With r2SCAN, we obtain for Rb2PaTaO6 (P63/mmc) a shear elastic modulus of 36 GPa and a Young's modulus (Y) of 100 GPa.

With r2SCAN, we obtain for MgGaS2Cl (P-3m1) an incompressibility of 24 GPa.